{"formula": "trigonal BeZn2S3", "sg": "P3m1", "case": "neutral Zn vacancy (site 1 of 2), supercell size: 24 atoms, reference: pure elements", "xc": "DFT (LDA)", "energy of formation [eV]": 3.81}
{"formula": "orthorhombic Ba2OI2", "sg": "Ibam", "case": "neutral O vacancy, supercell size: 30 atoms, reference: pure elements", "xc": "MACE-MPA-0 (machine-learned potential)", "energy of formation [eV]": 6.03}
{"formula": "tetragonal IrCoAl4", "sg": "P4/mmm", "case": "neutral Al vacancy, supercell size: 24 atoms, reference: pure elements", "xc": "PET-MAD-S 1.6 (machine-learned potential)", "energy of formation [eV]": 2.20}
{"formula": "hexagonal ordered In0.25Ga0.75N", "sg": "P63mc", "case": "neutral In vacancy, supercell size: 32 atoms, reference: pure elements", "xc": "DFT (LDA)", "remark": "doubtful: it includes the strain energy of another functional's geometry", "energy of formation [eV]": 6.40}
{"formula": "hcp yttrium", "case": "neutral C interstitial, supercell size: 36 atoms, reference: pure elements", "xc": "SCAN", "remark": "doubtful: it includes the strain energy of another functional's geometry", "energy of formation [eV]": -0.76}
{"formula": "manganochromite (manganese chromite)", "case": "neutral Cr on the Mn site, supercell size: 28 atoms, reference: pure elements", "xc": "DFT (PBE)", "remark": "doubtful", "energy of formation [eV]": 1.03}
{"formula": "Hf4TiC5", "sg": "R-3m", "case": "neutral Ti vacancy, 40-atom cell, from the pure elements", "xc": "PET-MAD-S 1.6 (machine-learned potential)", "energy of formation [eV]": 9.46}
{"formula": "orthorhombic MgGaAlO4", "sg": "Imma", "case": "neutral Ga vacancy, supercell size: 28 atoms, reference: pure elements", "xc": "PET-OMat-S (machine-learned potential)", "energy of formation [eV]": 8.62}
{"formula": "trigonal Ti2Pt3Se10", "sg": "P-3m1", "case": "neutral Se vacancy (site 1 of 5), supercell size: 45 atoms, reference: pure elements", "xc": "DFT (LDA)", "remark": "doubtful: it includes the strain energy of another functional's geometry", "energy of formation [eV]": 2.34}
{"formula": "CdZnS2", "sg": "P3m1", "case": "neutral Zn interstitial, 36-atom cell, from the pure elements", "xc": "DFT (LDA)", "remark": "doubtful: it includes the strain energy of another functional's geometry", "energy of formation [eV]": 2.17}
{"formula": "rutile titanium dioxide", "sg": "P42/mnm", "case": "neutral H interstitial, 24-site supercell, μ_O at the O-rich limit", "xc": "LAK", "remark": "doubtful: it includes the strain energy of another functional's geometry", "energy of formation [eV]": 0.88}
{"formula": "W2S3Te", "sg": "P3m1", "case": "neutral W-on-Te antisite, 24-atom cell, from the pure elements", "xc": "SevenNet-l3i5 (machine-learned potential)", "remark": "doubtful: it includes the strain energy of another functional's geometry", "energy of formation [eV]": 3.70}
{"formula": "tetragonal germanium dioxide", "case": "neutral O vacancy, biaxially strained by -2% in the (001) plane, supercell of 24 atoms, germanium-rich", "xc": "PET-OMat-S (machine-learned potential)", "energy of formation [eV]": 2.10}
{"formula": "HfMoN2", "sg": "P-6m2", "case": "neutral Hf-on-Mo antisite, 36-atom cell, from the pure elements", "xc": "revPBE", "remark": "doubtful: it includes the strain energy of another functional's geometry", "energy of formation [eV]": -3.93}
{"formula": "TaMoS4", "sg": "P-3m1", "case": "neutral S-on-Mo antisite, 36-atom cell, from the pure elements", "xc": "DFT (LDA)", "remark": "doubtful: it includes the strain energy of another functional's geometry", "energy of formation [eV]": 5.88}
{"formula": "ScRu", "sg": "R-3m", "case": "neutral Ru vacancy, under +2% of biaxial strain in the (111) plane, 32-atom cell, Sc-rich", "xc": "DFT (PBEsol)", "energy of formation [eV]": 0.35}
{"formula": "trigonal TiSnS3Se", "sg": "P3m1", "case": "neutral S vacancy (site 2 of 3), in-plane strain: +1.6% biaxial, plane: (0001), cell size: 24 atoms, μi = μi(pure element)", "xc": "PET-OMat-S+D3(BJ) (machine-learned potential)", "energy of formation [eV]": 2.76}
{"formula": "sulvanite Cu3NbS4", "sg": "P-43m", "case": "neutral Nb vacancy, 32-atom cell, from the pure elements", "xc": "vdW-DF2", "energy of formation [eV]": 5.63}
{"formula": "TiAl", "sg": "P-6m2", "case": "neutral Al vacancy, 36-atom cell, Ti-rich", "xc": "PW91", "remark": "doubtful: it includes the strain energy of another functional's geometry", "energy of formation [eV]": 1.76}
{"formula": "rutile vanadium dioxide", "case": "neutral O vacancy, 24-site supercell, μ_O at the O-rich limit", "xc": "DFT (PBEsol)", "remark": "doubtful: it includes the strain energy of another functional's geometry", "energy of formation [eV]": 4.17}
{"formula": "rhombohedral ordered Sc0.5In0.5N", "sg": "R-3m", "case": "neutral In vacancy, supercell size: 28 atoms, reference: pure elements", "xc": "DFT (PBEsol)", "energy of formation [eV]": 4.73}
{"formula": "rhombohedral silver chromium diselenide (AgCrSe2)", "sg": "R3m", "case": "neutral Ag on the Cr site, in-plane strain: +1% biaxial, plane: (0001), cell size: 28 atoms, μi = μi(pure element)", "xc": "MACE-MPA-0 (machine-learned potential)", "energy of formation [eV]": 1.60}
{"formula": "tetragonal ordered Sn0.5Si0.5O2", "sg": "P-421m", "case": "neutral Sn on the Si site, supercell size: 24 atoms, reference: pure elements", "xc": "DFT (r2SCAN)", "energy of formation [eV]": 3.50}
{"formula": "rhombohedral Li4AgCuBi2", "sg": "R3m", "case": "neutral Li on the Ag site, supercell size: 32 atoms, reference: pure elements", "xc": "vdW-DF2", "remark": "doubtful: it includes the strain energy of another functional's geometry", "energy of formation [eV]": -1.02}
{"formula": "MgCu2-type HfMo2", "case": "neutral Mo vacancy, 24-site supercell, μ_Hf at the Hf-rich limit", "xc": "DFT (PBE)", "remark": "doubtful: it includes the strain energy of another functional's geometry", "energy of formation [eV]": 2.56}
{"formula": "monoclinic ordered Sn0.5Ge0.5O2", "sg": "P2/c", "case": "neutral Sn vacancy, supercell size: 24 atoms, reference: pure elements", "xc": "DFT (r2SCAN)", "energy of formation [eV]": 11.67}
{"formula": "YAl3O6", "sg": "R3", "case": "neutral H interstitial, 40-atom cell, from the pure elements", "xc": "DFT (LDA)", "energy of formation [eV]": 3.22}
{"formula": "rhombohedral ordered Ga0.5Al1.5O3", "sg": "R3", "case": "neutral Al on the Ga site, supercell size: 40 atoms, reference: pure elements", "xc": "DFT (r2SCAN)", "remark": "doubtful: it includes the strain energy of another functional's geometry", "energy of formation [eV]": -3.25}
{"formula": "monoclinic ordered Sn0.5Ge1.5SiN4", "sg": "Pm", "case": "neutral N vacancy (site 4 of 8), supercell size: 28 atoms, reference: pure elements", "xc": "r²SCAN+D3(BJ)-ATM", "energy of formation [eV]": 4.32}
{"formula": "L12 Au3Ag", "sg": "Pm-3m", "case": "neutral Au on the Ag site, 32-site supercell, μ_Ag at the Ag-rich limit", "xc": "DFT (LDA)", "remark": "doubtful: it includes the strain energy of another functional's geometry", "energy of formation [eV]": 0.16}
{"formula": "monoclinic Ta3GeSi5", "sg": "C2", "case": "neutral Ta vacancy (10-fold site), supercell size: 27 atoms, reference: pure elements", "xc": "rev-vdW-DF2", "remark": "doubtful: it includes the strain energy of another functional's geometry", "energy of formation [eV]": 3.01}
{"formula": "orthorhombic W2MoSi6", "sg": "C222", "case": "neutral H interstitial, supercell size: 36 atoms, reference: pure elements", "xc": "DFT (r2SCAN)", "remark": "doubtful: it includes the strain energy of another functional's geometry", "energy of formation [eV]": 2.26}